Q: What does DFT-PBEsol give for the neutral silicon self-interstitial (Siᵢ) in Si₅C (P2/m, No. 10) (periodic cell with 24 atoms)?
A: The N(E) within ~0.4 eV of EF is 0.168 states/eV per atom.

Task: estimate the r²SCAN+D4 result for the (100) surface of Sb₄SeTe₅ (Imm2, No. 44) (6.5 Å thick) (remark: doubtful: it includes the strain energy of another functional's geometry).
Answer: surface energy per unit area 0.3 J m⁻²

Q: What does DFT-HSE06 give for the (100) surface of MgTi₂Ir₂ (P4/mbm, No. 127) (11.1 Å thick)?
A: The N(E) within ~0.2 eV of EF is 0.375 states/eV per atom.

Task: estimate the DFT-PBEsol result for AgZnPSO₃ (P1, No. 1).
Answer: formation energy from the elements -1.4 eV atom⁻¹

Q: What does AM05 give for La₆In₂CO (Fm3̄m, No. 225)?
A: The N(E) within ~0.4 eV of EF is 0.606 states/eV per atom.

Q: What does DFT-HSE06 give for Ti substituting for Zr in ZrRuRhGa (F-43m) (1 in 8)?
A: The ΔE_sub is -0.1 eV.

Q: What does DD-r²SCANH give for K₃Au₃As₂ (R3̄m, No. 166)?
A: The computed maximum bandgap in the neighbourhood of the Fermi energy is 1.828 eV and the computed occupied-unoccupied gap is 1.828 eV.

Q: What does DFT-r2SCAN give for a film with its surfaces parallel to the (001) planes of Y₅InTe₄ (approximately 9 Å thick, indexed in the ordered unit cell, with Ga on the outermost In sites)?
A: The work function Φ is 3.0 eV.

Task: estimate the MACE-MPA-0 (machine-learned potential) result for Nb₁₀C₇ (C2/m, No. 12).
Answer: formation energy from the elements -0.6 eV atom⁻¹

Q: What does HISS+SOC give for the (110) surface of CsRb₄Br₅ (I4/mmm, No. 139) (13.9 Å thick) (remark: doubtful: it includes the strain energy of another functional's geometry)?
A: The surface energy per unit area is 0.1 J m⁻².

Q: What does DFT-PBEsol give for the (010) surface of MoCr (Cmmm, No. 65) (6.4 Å thick) (remark: doubtful)?
A: The N(E) within ~0.2 eV of EF is 1.128 states/eV per atom, the spin polarization P close to the Fermi level is -4.81 % and the maximum spin magnetic moment on a single atom is 1.096 Bohr magnetons.

Q: What does DFT (LDA) give for a neutral Sn-on-Se antisite (next to 2 Sn and 1 Ti) in Ti2Sn2S5Se3 (Cm) (24-atom cell, from the pure elements) (remark: doubtful: it includes the strain energy of another functional's geometry)?
A: The energy of formation is -0.7 eV.

Task: estimate the DFT-HSE06 result for a film with its surfaces parallel to the (110) planes of Fe₅O₈ (roughly 10 angstroms thick).
Answer: ionisation energy 5.6 eV

Task: estimate the r²SCAN+rVV10+SOC result for a neutral gallium-on-platinum antisite defect (Ga_Pt) in Pt₃GaO₈ (R3̄m, No. 166) (periodic cell with 24 atoms).
Answer: N(E) within ~0.4 eV of EF 0.567 states/eV per atom

Q: What does DFT-PBEsol give for a substitutional silicon impurity at the arsenic site (Si_As) (site 2 of 3) in SrPt₄As₆ (C2/c, No. 15) (sublattice concentration 1/24)?
A: The ΔE_sub is 0.4 eV.

Task: estimate the DFT-HSE06 result for In substituting for Si (site 6 of 6) in PdSi3P2 (P1) (1 in 18) (remark: doubtful: it includes the strain energy of another functional's geometry).
Answer: ΔE_sub 1.3 eV

Q: What does DFT-PBEsol give for a film with its surfaces parallel to the (111) planes of Ir₃Rh (thickness ~9 Å, Fe replacing the outermost Rh atoms)?
A: The work function Φ is 5.5 eV.

Task: estimate the DFT-PBEsol result for the (112̄0) surface of BaLaNO (R3m, No. 160) (7.5 Å thick).
Answer: computed band gap Eg 1.0 eV

Q: What does DFT-r2SCAN give for Mn substituting for V (site 3 of 3) in VWN2 (P3m1) (1 in 12)?
A: The lattice parameter a is 2.816 angstrom, the lattice constant c is 16.50 angstrom, the average nearest-neighbor distance at the 6-coordinate dopant site is 2.164 angstrom and the volume change per atom is 0.520 %.

Q: What does DFT-PBEsol give for Zn₅SSe₄ (I4̄, No. 82)?
A: The bulk modulus is 68 GPa.

Task: estimate the DFT-PBEsol result for a substitutional rhenium impurity at the silicon site (Re_Si) in SiO₂ (P6₃22, No. 182) (25% Re substitution).
Answer: net μ_spin per cell 1 Bohr magnetons

Q: What does MS1 give for a neutral yttrium-on-silver antisite defect (Y_Ag) (6-fold site) in YAg₅ (F4̄3m, No. 216) (periodic cell with 24 atoms)?
A: The N(E) within ~0.4 eV of EF is 0.433 states/eV per atom.

Q: What does HISS give for Pt2Si (I4/mmm)?
A: The N(E) within ~0.4 eV of EF is 0.201 states/eV per atom.

Task: estimate the DFT-r2SCAN result for a substitutional tantalum impurity at the titanium site (Ta_Ti) (site 2 of 2) in Ti₄GaC₂As (P6̄m2, No. 187) (sublattice concentration 1/16).
Answer: ΔE_sub 0.2 eV